Within r2SCAN+U, KSn2MoF8 [P-1] is found to have a CBM effective mass of 0.92 m0.
rhombohedral Zr2Al4C5 [R-3m] was studied in r2SCAN meta-GGA, where its real part of the relative permittivity at 633 nm equals 4.6 and its dielectric loss factor ε″ at 633 nm wavelength equals 15.
rhombohedral CaScAu4Zn2 [R-3m] was studied in r2SCAN meta-GGA (remark: metallic, and in good metals electrons carry most of the heat), where its B/G equals 3.21, its longitudinal sound velocity equals 3.09 km s⁻¹, its transverse speed of sound equals 1.45 km s⁻¹, its mean sound velocity vm equals 1.63 km s⁻¹, its Debye temperature equals 182 K and its theoretical minimum κL equals 0.47 W/(m K).
Within r2SCAN meta-GGA, tetragonal SrEuSi2N4 [I-4] is found to have an in-plane (ab) electron effective mass of 2.1 m0 and a me*[001] of 1.2 m0.
orthorhombic AgZnSb [Aem2] was studied in r2SCAN meta-GGA, where its density of states at the Fermi energy including spin-orbit interaction equals 0.06 per eV per atom.
Within r2SCAN meta-GGA, FeAsP [Pmn21] is found to have a zz component of the Fe electric-field-gradient tensor in its principal axis system of 10.3 ×10²¹ V/m², a Fe-site field-gradient asymmetry parameter of 0.98, a zz component of the As electric-field-gradient tensor in its principal axis system of -18.0 ×10²¹ V/m², an As-site field-gradient asymmetry parameter of 0.84, a magnitude of CQ(As) of 136 MHz and a highest zero-field quadrupole resonance frequency of the As nuclei of 75.4 MHz.
Within r2SCAN shifted to the HSE06 gap, trigonal TlGeIO6 [P312] is found to have a zero-frequency electronic refractive index of 1.91, an ε_inf of 3.64, a refractive index n (λ = 589 nm) of 1.96, a Δn(λ → ∞) of 0.004, a birefringence (λ = 589 nm) of 0.022 and a νd of 22.
Within r2SCAN+rVV10, Rb2YbTe2 [Ibam] is found to have a calculated energy gap of 0.5 eV.